First-principles data

PBEsol predicts that Tl₃Al₃P₃SbAs₂ in P31m, #157 has a lattice constant a of 7.230 Å, a lattice constant c of 6.837 Å, a density of 5.680 g/cm³, a mean distance to the nearest neighbour of 2.468 Å, a shortest distance from P to its first shell of neighbours of 2.373 Å and a longest distance from P to its first shell of neighbours of 2.583 Å.
r2SCAN gives Cu₃VSeS₃ in R3m, #160 (+2.25% biaxial strain in the (0001) plane) a lattice constant a of 7.924 Å, a lattice constant c of 9.051 Å, a density of 4.218 g/cm³, a mean distance to the nearest neighbour of 2.246 Å, a shortest distance from Cu to its first shell of neighbours of 2.272 Å and a longest distance from Cu to its first shell of neighbours of 2.761 Å.
PBEsol predicts that Ga₂InP₂As in Imm2, #44 (-0.8% uniaxial strain along [100]) has a lattice constant a of 3.946 Å, a lattice constant b of 12.01 Å, a lattice constant c of 5.684 Å, a density of 4.822 g/cm³, a mean distance to the nearest neighbour of 2.403 Å and a shortest distance from In to its first shell of neighbours of 2.545 Å.
PBE gives CoNi₃B₂ in Fmm2, #42 (-0.75% biaxial strain in the (001) plane) a lattice constant a of 4.204 Å, a lattice constant b of 6.985 Å, a lattice constant c of 7.085 Å, a density of 8.194 g/cm³, a mean distance to the nearest neighbour of 2.116 Å and a shortest distance from B to its first shell of neighbours of 2.102 Å.